According to r2SCAN meta-GGA, a Zn atom (bonded to 5 O; 2.63 Å from the defect) at interstitial H (charge -1; as a hydroxyl; nearest metals Zn at 2.5 Å, In at 2.5 Å, Zn at 2.6 Å, In at 2.7 Å and Zn at 2.7 Å) in amorphous ternary oxide containing indium and zinc in a mole ratio of 1 to 3 (remark: such values missed their lab check; a learned potential made the glass; it may ionize in a larger cell; metals trap two of the electrons, and in HSE06 such forms are almost never as stable as charge +1) has a nuclear quadrupole coupling constant C_Q of ⁶⁷Zn of 24.5 MHz and an electric field gradient asymmetry parameter of 0.35.

According to r2SCAN meta-GGA, the N_{i}–B_{Ga} complex in α-gallium(III) nitride (charge -1, Cs symmetry, local vibrational mode: the 6th highest of 10, in a phonon gap) has a fraction of the mode's kinetic energy on a nearby N atom of 0.02 and an angle between the c axis and the displacement of the defect N atom of 43 °.